First-principles data

When a pair of neutral As and Xe atoms in vacuum (pair energy minus the sum of the isolated-atom energies, lowest state found) is calculated with scalar-relativistic Hartree-Fock (remark: not checked against measurements), the interaction energy (0.7 Å apart) is 882.6 eV, the interaction energy (0.8 Å apart) is 541.0 eV, the interaction energy (0.9 Å apart) is 337.6 eV, the interaction energy (1 Å apart) is 219.2 eV, the interaction energy (1.1 Å apart) is 147.8 eV and the interaction energy (1.2 Å apart) is 102.3 eV.

We ran scalar-relativistic r²SCAN on a pair of neutral Nb and I atoms in vacuum (pair energy minus the sum of the isolated-atom energies, lowest state found) (remark: not checked against measurements) and found that its interaction energy (0.35 Å apart) is 8441.1 eV, its interaction energy (0.4 Å apart) is 5795.5 eV, its interaction energy (0.45 Å apart) is 4163.4 eV, its interaction energy (0.5 Å apart) is 3098.7 eV, its interaction energy (0.6 Å apart) is 1788.4 eV and its interaction energy (0.7 Å apart) is 1041.2 eV.

We ran scalar-relativistic Hartree-Fock on a pair of neutral Sr and Tc atoms in vacuum (pair energy minus the sum of the isolated-atom energies, lowest state found) (remark: not checked against measurements) and found that its interaction energy (1.3 Å apart) is 54.90 eV, its interaction energy (1.4 Å apart) is 36.56 eV, its interaction energy (1.5 Å apart) is 24.73 eV, its interaction energy (1.6 Å apart) is 17.14 eV, its interaction energy (1.8 Å apart) is 8.690 eV and its interaction energy (2 Å apart) is 4.979 eV.

We ran scalar-relativistic CCSD(T) on an isolated pair of neutral He and Te atoms (lowest electronic state found, relative to the separate atoms) (remark: not checked against measurements) and found that its interaction energy (0.1 Å apart) is 6964.1 eV, its interaction energy (0.125 Å apart) is 4812.2 eV, its interaction energy (0.15 Å apart) is 3514.5 eV, its interaction energy (0.2 Å apart) is 2099.3 eV, its interaction energy (0.25 Å apart) is 1355.2 eV and its interaction energy (0.3 Å apart) is 905.9 eV.

We ran scalar-relativistic CCSD(T) on a pair of neutral B and Ca atoms in vacuum (pair energy minus the sum of the isolated-atom energies, lowest state found) (remark: not checked against measurements) and found that its interaction energy (1.4 Å apart) is 6.705 eV, its interaction energy (1.5 Å apart) is 5.016 eV, its interaction energy (1.6 Å apart) is 3.737 eV, its interaction energy (1.8 Å apart) is 1.578 eV, its interaction energy (2 Å apart) is 0.278 eV and its interaction energy (2.2 Å apart) is -0.254 eV.

When an isolated pair of neutral Sr and Sb atoms (lowest electronic state found, relative to the separate atoms) is calculated with scalar-relativistic LDA (remark: not checked against measurements), the interaction energy (0.3 Å apart) is 11305.8 eV, the interaction energy (0.35 Å apart) is 7752.7 eV, the interaction energy (0.4 Å apart) is 5363.1 eV, the interaction energy (0.45 Å apart) is 3804.6 eV, the interaction energy (0.5 Å apart) is 2796.1 eV and the interaction energy (0.6 Å apart) is 1619.9 eV.

We ran scalar-relativistic CCSD(T) on a pair of neutral Zr and La atoms in vacuum (pair energy minus the sum of the isolated-atom energies, lowest state found) (remark: not checked against measurements) and found that its interaction energy (1.4 Å apart) is 52.75 eV, its interaction energy (1.5 Å apart) is 34.26 eV, its interaction energy (1.6 Å apart) is 21.80 eV, its interaction energy (1.8 Å apart) is 7.350 eV, its interaction energy (2 Å apart) is 0.932 eV and its interaction energy (2.2 Å apart) is -1.501 eV.

When an isolated pair of neutral Cl and La atoms (lowest electronic state found, relative to the separate atoms) is calculated with scalar-relativistic PBE0 (remark: not checked against measurements), the interaction energy (0.6 Å apart) is 942.9 eV, the interaction energy (0.7 Å apart) is 567.8 eV, the interaction energy (0.8 Å apart) is 367.7 eV, the interaction energy (0.9 Å apart) is 246.2 eV, the interaction energy (1 Å apart) is 167.9 eV and the interaction energy (1.1 Å apart) is 114.2 eV.